Computed values

formula & symmetry & system & functional & remark & result \\
\hline
6H-SiC & P63mc & - & PET-OMAD-S (machine-learned potential) & - & frequency of the lowest Γ-point optical mode (negative values denote imaginary frequencies) 137.1 1/cm \\
CsCl-type RuSi & - & - & DFT-LDA & - & atomic volume 12.1 Å³/atom \\
Na3BS3 & C2/c & +4.5% shear strain between [001] and [010] & HSE06@PBE & - & calculated minimum direct band gap 3.800 eV \\
orthorhombic Li$_2$MnF$_4$ (lithium manganese fluoride) & #65 & - & MACE-MPA-0 (machine-learned potential) & without LO-TO splitting & top zone-centre optical mode 488 1/cm \\
trigonal In$_2$GaSb$_3$ (indium gallium antimonide) & #156 & - & PET-MAD-S 1.6 (machine-learned potential) & - & atomic volume 33.0 Å³/atom \\
tetragonal intermetallic CoNi$_4$Al$_5$ & #123 & -1% [100] uniaxial strain & r2SCAN meta-GGA & - & N(E) within ~0.2 eV of E$_F$ 0.436 states/eV per atom \\
cubic Tl$_3$BiCl$_6$ (thallium bismuth chloride) & #225 & - & rSCAN & - & directionally averaged hole effective mass (harmonic mean) 0.193 m0 \\
monoclinic YSc$_4$GaN$_6$ (yttrium scandium gallium nitride) & #5 & - & DFT (PBE) & - & bulk modulus 185 GPa \\